First-principles data

two-atom system of uncharged Ne and Rh in free space, in the lowest electronic state located / scalar-relativistic r2SCAN / highest occupied orbital energy (0.5 Å apart): -5.00 eV / highest occupied orbital energy (0.6 Å apart): -4.84 eV / highest occupied orbital energy (0.7 Å apart): -4.94 eV / highest occupied orbital energy (0.8 Å apart): -4.41 eV / highest occupied orbital energy (0.9 Å apart): -3.97 eV / highest occupied orbital energy (1 Å apart): -3.89 eV
two-atom system of uncharged Mn and Bi in free space, in the lowest electronic state located / scalar-relativistic r2SCAN / highest occupied orbital energy (0.8 Å apart): -4.55 eV / highest occupied orbital energy (0.9 Å apart): -4.89 eV / highest occupied orbital energy (1 Å apart): -5.48 eV / highest occupied orbital energy (1.1 Å apart): -5.28 eV / highest occupied orbital energy (1.2 Å apart): -5.29 eV / highest occupied orbital energy (1.3 Å apart): -4.67 eV
two-atom system of uncharged Ne and Lu in free space, in the lowest electronic state located / scalar-relativistic r2SCAN / highest occupied orbital energy (1.2 Å apart): -2.41 eV / highest occupied orbital energy (1.3 Å apart): -2.28 eV / highest occupied orbital energy (1.4 Å apart): -2.24 eV / highest occupied orbital energy (1.5 Å apart): -2.25 eV / highest occupied orbital energy (1.6 Å apart): -2.28 eV / highest occupied orbital energy (1.8 Å apart): -2.36 eV
two-atom system of uncharged Si and Ba in free space, in the lowest electronic state located / scalar-relativistic r2SCAN / highest occupied orbital energy (0.6 Å apart): -3.45 eV / highest occupied orbital energy (0.7 Å apart): -4.20 eV / highest occupied orbital energy (0.8 Å apart): -4.22 eV / highest occupied orbital energy (0.9 Å apart): -4.14 eV / highest occupied orbital energy (1 Å apart): -4.15 eV / highest occupied orbital energy (1.1 Å apart): -3.92 eV
two-atom system of uncharged H and Lu in free space, in the lowest electronic state located / scalar-relativistic r2SCAN / highest occupied orbital energy (0.07 Å apart): -3.71 eV / highest occupied orbital energy (0.1 Å apart): -3.70 eV / highest occupied orbital energy (0.125 Å apart): -3.69 eV / highest occupied orbital energy (0.15 Å apart): -3.66 eV / highest occupied orbital energy (0.2 Å apart): -3.61 eV / highest occupied orbital energy (0.25 Å apart): -3.61 eV
two-atom system of uncharged O and Ne in free space, in the lowest electronic state located / scalar-relativistic r2SCAN / highest occupied orbital energy (0.3 Å apart): -5.47 eV / highest occupied orbital energy (0.35 Å apart): -5.26 eV / highest occupied orbital energy (0.4 Å apart): -4.68 eV / highest occupied orbital energy (0.45 Å apart): -3.46 eV / highest occupied orbital energy (0.5 Å apart): -3.08 eV / highest occupied orbital energy (0.6 Å apart): -1.57 eV
an isolated pair of neutral H and Kr atoms, lowest electronic state found / scalar-relativistic r2SCAN / highest occupied orbital energy (0.25 Å apart): -2.46 eV / highest occupied orbital energy (0.3 Å apart): -2.46 eV / highest occupied orbital energy (0.35 Å apart): -2.46 eV / highest occupied orbital energy (0.4 Å apart): -2.46 eV / highest occupied orbital energy (0.45 Å apart): -2.46 eV / highest occupied orbital energy (0.5 Å apart): -2.46 eV
two-atom system of uncharged Ti and Fe in free space, in the lowest electronic state located / scalar-relativistic r2SCAN / highest occupied orbital energy (1.1 Å apart): -3.84 eV / highest occupied orbital energy (1.2 Å apart): -3.86 eV / highest occupied orbital energy (1.3 Å apart): -3.92 eV / highest occupied orbital energy (1.4 Å apart): -4.03 eV / highest occupied orbital energy (1.5 Å apart): -4.17 eV
two-atom system of uncharged K and Rb in free space, in the lowest electronic state located / scalar-relativistic r2SCAN / highest occupied orbital energy (2 Å apart): -2.80 eV / highest occupied orbital energy (2.2 Å apart): -2.80 eV / highest occupied orbital energy (2.4 Å apart): -2.79 eV / highest occupied orbital energy (2.6 Å apart): -2.77 eV / highest occupied orbital energy (2.8 Å apart): -2.74 eV / highest occupied orbital energy (3 Å apart): -2.71 eV
two-atom system of uncharged Mg and V in free space, in the lowest electronic state located / scalar-relativistic r2SCAN / highest occupied orbital energy (0.45 Å apart): -3.63 eV / highest occupied orbital energy (0.5 Å apart): -3.96 eV / highest occupied orbital energy (0.6 Å apart): -4.27 eV / highest occupied orbital energy (0.7 Å apart): -4.24 eV / highest occupied orbital energy (0.8 Å apart): -3.94 eV / highest occupied orbital energy (0.9 Å apart): -3.03 eV
two-atom system of uncharged C and La in free space, in the lowest electronic state located / scalar-relativistic r2SCAN / highest occupied orbital energy (1.6 Å apart): -3.45 eV
two-atom system of uncharged Rh and Lu in free space, in the lowest electronic state located / scalar-relativistic r2SCAN / highest occupied orbital energy (0.8 Å apart): -2.64 eV / highest occupied orbital energy (0.9 Å apart): -3.11 eV / highest occupied orbital energy (1 Å apart): -3.14 eV / highest occupied orbital energy (1.1 Å apart): -3.18 eV / highest occupied orbital energy (1.2 Å apart): -3.26 eV / highest occupied orbital energy (1.3 Å apart): -3.38 eV
an isolated pair of neutral C and S atoms, lowest electronic state found / scalar-relativistic r2SCAN / highest occupied orbital energy (0.8 Å apart): -3.61 eV / highest occupied orbital energy (0.9 Å apart): -4.69 eV / highest occupied orbital energy (1 Å apart): -5.43 eV / highest occupied orbital energy (1.1 Å apart): -5.97 eV / highest occupied orbital energy (1.2 Å apart): -6.43 eV / highest occupied orbital energy (1.3 Å apart): -6.86 eV
an isolated pair of neutral Mn and Os atoms, lowest electronic state found / scalar-relativistic r2SCAN / highest occupied orbital energy (0.3 Å apart): -5.59 eV / highest occupied orbital energy (0.35 Å apart): -7.07 eV / highest occupied orbital energy (0.4 Å apart): -4.19 eV / highest occupied orbital energy (0.45 Å apart): -4.19 eV / highest occupied orbital energy (0.5 Å apart): -3.93 eV / highest occupied orbital energy (0.6 Å apart): -3.51 eV
two-atom system of uncharged S and Se in free space, in the lowest electronic state located / scalar-relativistic r2SCAN / highest occupied orbital energy (0.2 Å apart): -3.34 eV / highest occupied orbital energy (0.25 Å apart): -4.69 eV / highest occupied orbital energy (0.3 Å apart): -4.46 eV / highest occupied orbital energy (0.35 Å apart): -3.92 eV / highest occupied orbital energy (0.4 Å apart): -3.58 eV / highest occupied orbital energy (0.45 Å apart): -3.32 eV
two-atom system of uncharged K and Cu in free space, in the lowest electronic state located / scalar-relativistic r2SCAN / highest occupied orbital energy (1.8 Å apart): -3.61 eV / highest occupied orbital energy (2 Å apart): -3.69 eV / highest occupied orbital energy (2.2 Å apart): -3.72 eV